When a neutral V(Mg) center in NaCl-type magnesium selenide (54-atom supercell) is calculated with LDA, the calculated largest spacing between adjacent energy levels near the Fermi level is 1.863 eV and the calculated energy gap between occupied and unoccupied states is 0.000 eV. When undoped MgSe (zinc blende, F-43m) is measured, the band gap is 4.05 eV (300 K). When HfSn3S7Se (space group P3m1) is calculated with PBE+D3(BJ), the calculated largest spacing between adjacent energy levels near the Fermi level is 0.657 eV and the calculated energy gap between occupied and unoccupied states is 0.657 eV. We ran PBE0 on cuprite cuprous oxide and found that its calculated largest spacing between adjacent energy levels near the Fermi level is 2.808 eV and its calculated energy gap between occupied and unoccupied states is 2.808 eV. As measured, Cu2O (Pn-3m) has a band gap of 2.2 eV (cuprite). When a neutral V(O) center (site 3 of 5) in silica (space group #5) (24-atom supercell) is calculated with PBE0@PBE, the calculated largest spacing between adjacent energy levels near the Fermi level is 7.065 eV and the calculated energy gap between occupied and unoccupied states is 7.065 eV. Experiment gives undoped SiO2 (hexagonal, P3121) a band gap of 8.9 eV (direct).